Compound & Space group & System & Functional & Remark & Result \\
\hline
InAlBP3 & Pmn21 & - & HSE06 & - & a 3.701 angstrom; lattice parameter b 11.43 angstrom; unit cell dimension c 5.269 angstrom; density ρ 3.658 g/cm³; average nearest-neighbour interatomic distance 2.180 angstrom; closest atom–atom distance 1.981 angstrom \\
monoclinic C3 Mg2 & No. 14 & chlorine at the carbon position (ClC) (2-fold site), 1 out of 18 & PBEsol & - & net magnetic moment of the simulation cell (spin only) 0.999 Bohr magnetons; largest on-site spin moment 0.143 Bohr magnetons \\
Zr2MoSi2 & P4/mbm & Ga substituting for Si, 1 in 12 & MS-B86bl & doubtful: it includes the strain energy of another functional's geometry & ΔE$_{sub}$ 0.59 eV \\
VCrMoMn3 & I4/mmm & - & PBEsol & - & E$_{f}$ -0.04 eV per atom \\
monoclinic Au5 Sc1(010) surface & No. 12 & 8.1 Å slab & HSE06 & - & work function Φ 4.45 eV \\
Ta8V & I4/mmm & (110) surface, 13.8 Å film & rMS-RPBEl & - & work function Φ 4.65 eV \\
monoclinic Ba3 Sn2 Zn2 & No. 12 & - & HSE06 & - & average DOS within approximately ±0.4 eV of the Fermi level 0.461 states/eV per atom \\
Y2Zn6Ge3 & P-62m & (10-10) surface, 19.4 Å film & SG4 & - & calculated bandgap 0.00 eV \\
cubic Al16 Ir7 Ti6 & No. 225 & nickel at the aluminum position (NiAl) (13-fold site), 1 out of 16 & HSE06 & - & average DOS within approximately ±0.4 eV of the Fermi level 0.441 states/eV per atom \\
Cl3 Cr1 & - & 2D sheet & AM05 & - & electron affinity χ 4.64 eV \\
NbMoS3Se & Pm & sheet, 4 layers & HSE06+D3(BJ) & - & calculated bandgap 0.00 eV \\
cubic Ba1 La2 O4 & No. 227 & - & evGW@r2SCAN & - & calculated largest energy gap near the Fermi level 5.228 eV; calculated energy gap between occupied and unoccupied states 5.228 eV \\